{"formula": "NaMgYI₆", "sg": "P312", "xc": "PBEsol", "mass per unit volume [g/cc]": 4.375, "mean nearest-neighbour distance [Å]": 2.955, "cell parameter a [Å]": 7.473, "unit cell dimension c [Å]": 7.044, "mean bond length between the Y site and its 6 nearest neighbours [Å]": 2.998}
{"formula": "gadolinium oxide (Gd₂O₃)", "sg": "P6₃/mmc", "xc": "PBEsol", "mass per unit volume [g/cc]": 7.694, "mean nearest-neighbour distance [Å]": 2.240, "cell parameter a [Å]": 3.748, "unit cell dimension c [Å]": 12.86, "average distance from the Gd site to its first coordination shell [Å]": 2.292, "experimental value": "Gd2O3 (phase not stated): density = 7.407 g/cm³ (powder, 288 K, printed as relative density)"}
{"formula": "xenon (Xe)", "sg": "R3̄m", "case": "at 4 GPa", "xc": "HSE06+D3", "mass per unit volume [g/cc]": 5.073, "mean nearest-neighbour distance [Å]": 3.932, "minimum distance from Xe to any other atom [Å]": 3.932, "experimental value": "Xe (solid, Fm-3m) at ambient pressure: density = 3.77 g/cm³ (solidified gas)"}
{"formula": "In2Sn2O5", "sg": "P-3m1", "xc": "r2SCAN+rVV10", "mass per unit volume [g/cc]": 6.970, "mean nearest-neighbour distance [Å]": 2.306, "cell parameter a [Å]": 3.387, "unit cell dimension c [Å]": 13.12, "mean bond length between the Sn site and its 6 nearest neighbours [Å]": 2.515}